{"formula": "substrate-free Hf0.5Zr0.5O2 film with a thickness of 5 cation layers, cut parallel to the (111) plane of the polar Pca21 crystal", "case": "[001] polar axis, alternating Hf/Zr cation planes, OH⁻ adsorption on the positive face and H⁺ adsorption on the negative face, 3 of each per 91 Å² (1×2) cell", "xc": "PBEsol on r2SCAN+rVV10 geometries", "remark": "not checked against measurements; includes the effect of the field from its faces' net charge", "excess energy per surface area (mean of both faces, relative to the crystal and free H2O at 0 K) [J/m²]": 0.874, "energy relative to the bulk monoclinic (P21/c) phase and free H2O at 0 K [meV per cation]": 302.7, "energy change from the bare film (per pair of charges put on the faces, taking up H2O, negative if favorable) [eV]": -1.800}
{"formula": "substrate-free ZrO2 film with a thickness of 6 cation layers, cut parallel to the (001) plane of the polar Pca21 crystal", "case": "polar axis ∥ c, HF coverage of 1 per 27 Å² cell on each face, face signs from as-cut P", "xc": "HSE06 on r2SCAN+rVV10 geometries", "remark": "not checked against measurements; the film left that phase as it relaxed, and what it became depends on the search", "excess energy per surface area (mean of both faces, relative to the crystal and free HF at 0 K) [J/m²]": -0.025, "energy relative to the bulk monoclinic (P21/c) phase and free HF at 0 K [meV per cation]": 55.8}
{"formula": "substrate-free HfO2 film with a thickness of 8 cation layers, cut parallel to the (001) plane of the polar Pca21 crystal", "case": "[001] polar axis, fluorine replacing oxygen 2 for 1, 2 O replaced per 26 Å² on each face, face polarity from the unrelaxed cut", "xc": "one-shot HSE06 on r2SCAN+rVV10 orbitals and geometries", "remark": "not checked against measurements; the film left that phase as it relaxed, and what it became depends on the search", "excess energy per surface area (mean of both faces, relative to the crystal and free HF and H2O at 0 K) [J/m²]": -1.566, "energy relative to the bulk monoclinic (P21/c) phase and free HF and H2O at 0 K [meV per cation]": -248.2}
{"formula": "free-standing wz-GaN(0001) (bulk space group P6_3mc, thickness of 6 cation layers)", "case": "clean slab", "xc": "LDA on r2SCAN+rVV10 geometries", "remark": "not checked against measurements; unsure, as the film's gap is nearly or fully closed in r2SCAN+rVV10; includes the effect of the field from its faces' net charge", "excess energy per surface area (mean of both faces, relative to the crystal) [J/m²]": 3.223, "energy relative to the bulk wurtzite (P63mc) phase [meV per cation]": 588.9}
{"formula": "free-standing (0001) film of 4 cation layers cut from hexagonal (P-3m1) La2O3", "case": "2×2 slab supercell, top and bottom each binding 3 H2O per 53 Å² cell, (hkl) in the 3.9 × 3.9 × 6.1 Å setting", "xc": "PBEsol on r2SCAN+rVV10 geometries", "remark": "not checked against measurements; the film left that phase as it relaxed, and what it became depends on the search; the phase may yet survive in DFT", "excess energy per surface area (mean of both faces, relative to the crystal and free H2O at 0 K) [J/m²]": -0.413, "energy relative to the bulk hexagonal (P-3m1) phase and free H2O at 0 K [meV per cation]": -172.2}